Calculated properties

Crystal  Space group  Theory  Remark  Highest optical phonon frequency at Γ [cm-1]
Sn₂N₂BrI  Pmm2, No. 25  r2SCAN+D3(BJ)  without LO-TO splitting  761
BaSrTi₂O₆  P4mm, No. 99  DFT-PBEsol  without LO-TO splitting  749